First-principles data

| formula | symmetry | case | functional | remark | frequency at which the cumulative κ<sub>L</sub> reaches 50% of its total [THz] | phonon mean free path at 50% cumulative thermal conductivity [nm] |
|---|---|---|---|---|---|---|
| 4H-SiC | - | point defect N<sub>i</sub>, 4H polytype, neutral, 1 unpaired electron, 1e20 defects/cm³, 300 K, relaxation-time approximation | PBEsol (partly with r²SCAN force constants) + T-matrix and Boltzmann transport | the same calculation in r2SCAN missed its lab check; leaves out scattering by the defect's spin or reorientation; from a small supercell, whose images affect the defect strongly | 2.7 | 1200 |
| GaInZnO<sub>4</sub> | R3m | point defect Mg<sub>i</sub>, ordered cell, defect charge +2, defect density 1e20 cm⁻³, relaxation time approximation at 300 K, scattering by free carriers not included | HSE06 (partly with r²SCAN force constants) + T-matrix and Boltzmann transport | the same calculation in r2SCAN missed its lab check on dopants that give free carriers; the defect's scattering is probably a little low; the real, disordered material conducts heat much less well | 1.4 | 280 |
| wurtzite AlN | P6<sub>3</sub>mc | point defect O<sub>i</sub>, 1 × 10²⁰ cm⁻³ defects in the +1 charge state, 1 unpaired electron each, at 300 K in the relaxation time approximation, excluding scattering by free carriers | r²SCAN + T-matrix and Boltzmann transport | this method missed its lab check on dopants that give free carriers; the defect's scattering is probably a little low; leaves out scattering by the defect's spin or reorientation | 3.4 | 600 |
| C | Fd-3m | point defect Y<sub>C</sub>, BTE-RTA, T = 300 K, q = -1, n<sub>def</sub> = 1e20 cm⁻³, carrier-phonon scattering not included | r²SCAN + T-matrix and Boltzmann transport | this method missed its lab check on dopants that give free carriers | 11 | 130 |
| B1 MgO | - | point defect Ti<sub>Mg</sub>, BTE-RTA, T = 300 K, q = +2, n<sub>def</sub> = 1e20 cm⁻³, carrier-phonon scattering not included | PBEsol (partly with r²SCAN force constants) + T-matrix and Boltzmann transport | the same calculation in r2SCAN missed its lab check on dopants that give free carriers; the defect's scattering is probably a little low | 5.5 | 34 |
| β-Ga<sub>2</sub>O<sub>3</sub> | - | point defect Se<sub>O</sub>, threefold-coordinated O site with two octahedral Ga neighbors, neutral charge state, defect concentration 1×10²⁰ cm⁻³, 300 K, RTA | HSE06 (partly with r²SCAN force constants) + T-matrix and Boltzmann transport | the same calculation in r2SCAN missed its lab check | 2.1 | 82 |